{"formula": "CdGe2P4Zn", "sg": "#82", "case": "point defect Sb_Ge, Wyck. 2d, x/a = 0, y/b = 0.5, z/c = 0.75", "xc": "r2SCAN with HSE06 band edges", "unpaired electron number in the q = +1 state": 0.00, "unpaired electron number in the q = 0 state": 1, "unpaired electron number in the q = -1 state": 0.00}